Computed values

rhombohedral Ca2Y2Au3 in R-3m, neutral yttrium vacancy, 28 atoms per supercell
functional: rVV10
DOS within ~0.4 eV of EF: 0.756 states/eV per atom

cubic Ta3Pd in Pm-3n, substitutional gold on the palladium site, 1 of 8 replaced
functional: HSE12
DOS within ~0.4 eV of EF: 0.732 states/eV per atom

Y2Cu3InGa4 in P-4m2, neutral Cu interstitial, 30-atom cell
functional: r²SCAN+SOC
DOS within ~0.4 eV of EF: 0.310 states/eV per atom

Ag14InSn in P4/mmm, neutral In-on-Ag antisite (site 2 of 5), 32-atom cell
functional: hybrid DFT (HSE06)
DOS within ~0.4 eV of EF: 0.260 states/eV per atom

tetragonal BaCaIr2N2 in P-4m2, neutral nitrogen interstitial, 24 atoms per supercell
functional: v2-sregTM
remark: doubtful
DOS within ~0.4 eV of EF: 0.331 states/eV per atom

rhombohedral PtTe in R-3m, substitutional tin on the platinum site, doped with 25% tin
functional: OFR2
DOS within ~0.4 eV of EF: 0.571 states/eV per atom

trigonal Hf2SnSe4Te2 in P3m1, substitutional bismuth on the hafnium site (next to 6 Se), 1 of 8 replaced
functional: HSE06+D3(BJ)
DOS within ~0.4 eV of EF: 0.189 states/eV per atom

Ba2Ga3Sn in Pmm2
functional: r²SCAN+SOC
DOS within ~0.4 eV of EF: 0.419 states/eV per atom